First-principles data

## adsorbate-free Pd(111), surface Pd atom (bonded to 9 Pd, and to Cl of the adsorbate; 0.1 Å above the adsorbate-free surface's top heavy atom) beside reacted SiHCl3 (split into Cl3Si (on Pd) and H (on Pd)), coverage 0.95 per nm²
r2SCAN ΔSCF on r2SCAN+rVV10 geometries results
remark: its lab check passed, but had no case like this; other products may be lower
core-level Pd 3d5/2 binding energy (from the Fermi level, calibrated to one measured line): 335.01 eV
core-level Pd 3d5/2 binding-energy shift (relative to the substrate's own line): -0.08 eV
initial-state part of the Pd 3d5/2 shift (relative to the substrate's own line): -0.18 eV
final-state (screening) part of the Pd 3d5/2 shift (relative to the substrate's own line): 0.10 eV